Computed values

Task: estimate the r2SCAN+rVV10 result for the (100) surface of Bi2OSe2 [C2/m].
Answer: ionization energy 5.3 eV

Q: What does r²SCAN give for the SrPtSn (210) surface [Pnma, orthorhombic]?
A: The surface energy is 0.8 J m⁻².

Task: estimate the r²SCAN result for ThCo2Ge2 [I4/mmm, tetragonal].
Answer: net magnetic moment μ 0.4 μB per atom

Task: estimate the derived from AMSET without the carriers' screening of phonons (r2SCAN's bands fitted to HSE06's, with spin-orbit coupling), and from the phonons' Boltzmann equation (r2SCAN) result for ZrGeO4 [I41/a].
Answer: dimensionless figure of merit at 900 K, optimised over electron concentration, with the phonon thermal conductivity scaled from 300 K 0.123